DFT results

| formula | space group | case | method | remark | result |
|---|---|---|---|---|---|
| PrAgO | P4/nmm | - | HSE06 | - | N(E) within ~0.2 eV of E_F 0.087 states/eV per atom; spin polarization near the Fermi level -4.28 %; largest local spin magnetic moment μ_spin 1.887 Bohr magnetons |
| orthorhombic Au-Ag compound Au₃Ag₂ | Immm | - | r²SCAN | - | N(E) within ~0.2 eV of E_F 0.252 states/eV per atom |
| TaTiN | P4/nmm | - | HSE06 | - | N(E) within ~0.2 eV of E_F 0.420 states/eV per atom |
| HfWZn4 | F-43m | - | r²SCAN | - | N(E) within ~0.2 eV of E_F 0.422 states/eV per atom |
| TaTi3Mo4 | Pmmm | - | HSE06 | doubtful | N(E) within ~0.2 eV of E_F 1.079 states/eV per atom |
| orthorhombic W-Ta-Mo compound WTa₂Mo₃ | Cmm2 | - | r²SCAN | - | N(E) within ~0.2 eV of E_F 0.530 states/eV per atom; directionally averaged bare plasma frequency 6.606 eV; product of resistivity and electron mean free path, averaged over directions 8.986 10⁻¹⁶ Ω m² |
| hexagonal GeSnSr₂Zn₂ | P6̄m2 | keeping the Ba₂Zn₂GeSn lattice | HISS | doubtful | N(E) within ~0.2 eV of E_F 0.234 states/eV per atom |
| hexagonal iridium ruthenium germanide (IrRuGe) | P6̄2m | - | rev-vdW-DF2 | - | N(E) within ~0.2 eV of E_F 1.158 states/eV per atom |
| LaZrGe | P4/nmm | - | PBEsol | - | N(E) within ~0.2 eV of E_F 1.348 states/eV per atom; elastic tensor component C11 98.96 GPa; elastic tensor component C12 60.53 GPa; elastic tensor component C13 48.87 GPa; elastic tensor component C33 97.53 GPa; elastic tensor component C44 -4.93 GPa |
| hexagonal Zn-Zr compound ZnZr₃ | P6̄m2 | - | HISS+SOC | - | N(E) within ~0.2 eV of E_F 0.764 states/eV per atom; avg. Fermi velocity v_F 3.543 10⁵ m/s |
| rhombohedral AsSc₂Se | R3̄m | - | HSE06 | - | N(E) within ~0.2 eV of E_F 0.337 states/eV per atom; avg. Fermi velocity v_F 6.781 10⁵ m/s |
| CdLa3O | Pm-3m | - | OFR2 | doubtful | N(E) within ~0.2 eV of E_F 0.653 states/eV per atom |
| rhombohedral Sc-Co-Ga compound Sc₂Co₃Ga | R3̄m | under an applied pressure of 5 GPa | optPBE-vdW | - | N(E) within ~0.2 eV of E_F 1.155 states/eV per atom |
| orthorhombic tantalum titanium carbide (TaTiC) | Pmmn | - | LDA | - | N(E) within ~0.2 eV of E_F 0.610 states/eV per atom |
| orthorhombic GeScSe₃ | Cmc2₁ | biaxial ε_∥ = +1%, (010) plane | LDA | - | N(E) within ~0.2 eV of E_F 0.286 states/eV per atom |
| Heusler Co₂FeGe | Fm3̄m | +1.2% axial strain in the [110] direction | PBEsol | - | N(E) within ~0.2 eV of E_F 1.163 states/eV per atom; avg. Fermi velocity v_F 2.101 10⁵ m/s; spin polarization near the Fermi level -67.44 %; largest local spin magnetic moment μ_spin 2.798 Bohr magnetons; elastic strain energy 1.108 meV per atom; tension-positive uniaxial stress 2.459 GPa |